DFT results

* gaseous BiMe2(OtBu): PBE0-D3(BJ) shortest Bi-C distance (centre to ligand) 2.232 Å, longest Bi-C distance (centre to ligand) 2.243 Å, Bi-O distance (centre to ligand) 2.089 Å, intrinsic atomic orbital charge on the central Bi 0.96 e, Bader charge on the central Bi 1.22 e
* gaseous BiMe2(OiPr): PBE0-D3(BJ) shortest Bi-C distance (centre to ligand) 2.232 Å, longest Bi-C distance (centre to ligand) 2.243 Å, Bi-O distance (centre to ligand) 2.085 Å, intrinsic atomic orbital charge on the central Bi 0.97 e, Bader charge on the central Bi 1.22 e
* gaseous BiMe2(tBu): PBE0-D3(BJ) shortest Bi-C distance (centre to ligand) 2.251 Å, longest Bi-C distance (centre to ligand) 2.299 Å, intrinsic atomic orbital charge on the central Bi 0.67 e, Bader charge on the central Bi 0.91 e